DFT results

formula, space group, theory, remark, result
As1 Co1 O6 Pt1, P-31c, r2SCAN+U, -, As 4p electron count per atom (filled states) 1.1; centre of gravity of the occupied As 4p states with respect to the Fermi energy -6.34 eV; O 2p electron count per atom (filled states) 4.9; centre of gravity of the occupied O 2p states with respect to the Fermi energy -3.79 eV
Al1 Co3 Sc2, P63/mmc, DFT-r2SCAN, -, mean Sc Bader volume 11.1 Å^3; mean Co Bader volume 17.9 Å^3; mean Al Bader volume 12.2 Å^3
La6 O5 Se9 Ti3, C2/m, DFT-r2SCAN, -, formation energy -2.65 eV atom⁻¹
Y8PtTe4S3, R-3m, DFT-HSE06, -, theoretical electronic band gap E_g with SOC included 0.00 eV
Al1 Fe1 Ge1, P42/mmc, DFT-r2SCAN, -, d_NN(Fe–Al) 2.45 Å; d_NN(Fe–Ge) 2.45 Å
Cs3 O1, P63/mcm, r2SCAN+rVV10, elastically unstable, calculated density 2.83 g/cm^3
K2LaBiS4, P2/m, r2SCAN+rVV10, -, splitting of the top two valence bands 0.43 eV
NiPd6Zn2, Fmmm, DFT-r2SCAN, -, elastic stiffness constant C11 233 GPa; elastic stiffness constant C12 158 GPa; elastic stiffness constant C13 116 GPa; elastic stiffness constant C22 201 GPa; elastic stiffness constant C23 152 GPa; elastic stiffness constant C33 232 GPa
Ga1 Y6 Zn2, Immm, DFT-r2SCAN, -, Fermi-level DOS projected onto Y 4d orbitals (per eV per Y atom) 0.89; Fermi-level DOS projected onto Zn 3d orbitals (per eV per Zn atom) 0.015; Fermi-level DOS projected onto Ga 4s orbitals (per eV per Ga atom) 0.029; Fermi-level DOS projected onto Ga 4p orbitals (per eV per Ga atom) 0.28
RbCuMgSe2, Cmme, r2SCAN+rVV10, -, electron density-of-states effective mass 0.55 m_0; effective density of states in the conduction band at 300 K 1e+19 cm^-3; energy separation between the two lowest conduction bands 0.09 eV; m_h* 1.6 m_0; valence-band density-of-states effective mass 2.9 m_0; VB effective density of states at 300 K 1.2e+20 cm^-3
Cl8 Cs1 H2 U1, P-1, DFT-HSE06, -, theoretical band gap 3.76 eV
Cs3 F2 H1, I4/mmm, r2SCAN+rVV10, -, electron density-of-states effective mass 1.3 m_0; effective density of states in the conduction band at 300 K 3.8e+19 cm^-3; energy separation between the two lowest conduction bands 0.39 eV; m_h* 0.95 m_0; valence-band density-of-states effective mass 3.2 m_0; VB effective density of states at 300 K 1.4e+20 cm^-3
Cl5 Cr1 K1 Mn1, C2/c, r2SCAN+U+rVV10, -, electron density-of-states effective mass 3.4 m_0; effective density of states in the conduction band at 300 K 1.6e+20 cm^-3; energy separation to the next conduction band of the same spin 0.56 eV; energy offset to the CBM of the other spin channel 1.86 eV; m_h* 15 m_0; valence-band density-of-states effective mass 9.6 m_0
Ge2 Mg3 Sr1, C2/m, DFT-r2SCAN, -, Ge 4s electron count per atom (filled states) 1.7; centre of gravity of the occupied Ge 4s states with respect to the Fermi energy -8.19 eV; Ge 4p electron count per atom (filled states) 4.3; centre of gravity of the occupied Ge 4p states with respect to the Fermi energy -1.99 eV
Au1 In1 Mg6, P-6m2, DFT-r2SCAN, -, L* (CIELAB colour) 90; CIE a* 0.00; CIELAB b* -2; CIELAB chroma C* 2
C20H16N6O8S2, P-1, r2SCAN+rVV10, -, energy above the convex hull 316 meV/atom; cohesive energy 5.01 eV atom⁻¹; calculated density 1.74 g/cm^3